Computed values

With r²SCAN, we obtain for Zr5Al3N (space group P63/mcm) a modulus of elasticity in shear of 77 GPa and a Young's modulus E of 190 GPa.
With r²SCAN, we obtain for HLa2N5W2 (space group Amm2) a modulus of elasticity in shear of 113 GPa and a Young's modulus E of 287 GPa.
With r2SCAN+rVV10, we obtain for AuLi3O3 (space group P42/mnm) a modulus of elasticity in shear of 35 GPa and a Young's modulus E of 92 GPa.
With r²SCAN, we obtain for Sc2PS (space group R-3m) a modulus of elasticity in shear of 71 GPa and a Young's modulus E of 173 GPa.
Calculations on AlDyNi (space group P-62m) with r²SCAN yield a modulus of elasticity in shear of 22 GPa and a Young's modulus E of 62 GPa.
Calculations on GeMg2O4 (space group C2/m) with r²SCAN yield a modulus of elasticity in shear of 57 GPa and a Young's modulus E of 153 GPa. Measurements on GeMg2O4 (spinel, Fd-3m) find a shear modulus of 110 GPa (single crystal, 298 K).
Calculations on Ge4Mo3Y2 (space group P21/c) with r²SCAN yield a modulus of elasticity in shear of 90 GPa and a Young's modulus E of 226 GPa.
With r2SCAN+D4, we obtain for BrTb (space group R-3m) a modulus of elasticity in shear of 14 GPa and a Young's modulus E of 36 GPa.
With r²SCAN, we obtain for CaSrZn2 (space group Pmc21) a modulus of elasticity in shear of 12 GPa and a Young's modulus E of 33 GPa.
Calculations on AgLaMg (space group P-62m) with r²SCAN yield a modulus of elasticity in shear of 14 GPa and a Young's modulus E of 38 GPa.
With r2SCAN+rVV10, we obtain for 2H-CuO2Y a modulus of elasticity in shear of 35 GPa and a Young's modulus E of 97 GPa.
Calculations on HfSbTi2 (space group Cmcm) with r²SCAN yield a modulus of elasticity in shear of 41 GPa and a Young's modulus E of 110 GPa.